Ba2ScAs2 (Ibam)
functional: DFT-r2SCAN
G: 17 GPa
modulus of elasticity: 44 GPa

YSc2Zn9 (R-3m, #166)
functional: DFT-r2SCAN
G: 54 GPa
modulus of elasticity: 135 GPa